DFT results

## amorphous TiO2, one N2 molecule, at one cell's bottleneck, in a ring of 5 Ti and 5 O atoms, centred 1.59 Å from the nearest atom of the undisturbed glass, closest contact N to O 2.25 Å, at the transition state
r²SCAN+rVV10 results
remark: a learned potential made the glass; bonds of the glass change
q$_{Bader}$(molecule): -0.10 e
molecular bond length: 1.125 Å
largest shift in position of a host atom: 0.82 Å
distortion energy of the glass matrix: 1.50 eV

## amorphous GeSe2, one H2 molecule, at one cell's bottleneck, centred 2.29 Å from the nearest atom of the undisturbed glass, closest contact H to Se 2.49 Å, at the transition state
r²SCAN+rVV10 results
remark: a learned potential made the glass
q$_{Bader}$(molecule): -0.03 e
molecular bond length: 0.749 Å
largest shift in position of a host atom: 0.44 Å
distortion energy of the glass matrix: 0.19 eV

## silicon-rich hydrogenated amorphous silicon nitride (SiN:H) with 13% H (modelled as Si52N56H16), one N2 molecule, at one cell's lowest site, centred 2.09 Å from the nearest atom of the undisturbed glass, closest contact N to H 2.23 Å, at rest
r²SCAN+rVV10 results
remark: the glass is a bond-switching model; for the intact gas, which may also react with the glass
q$_{Bader}$(molecule): -0.07 e
molecular bond length: 1.114 Å
largest shift in position of a host atom: 0.61 Å
distortion energy of the glass matrix: 0.18 eV